* RbSc₅Te₄Se₄ [Cm], +3.6% biaxial strain in the (001) plane: revPBE0 calculated band gap 2.30 eV
* Mn₂Au₄Ag₃ [C2/m]: PBEsol calculated band gap 0.00 eV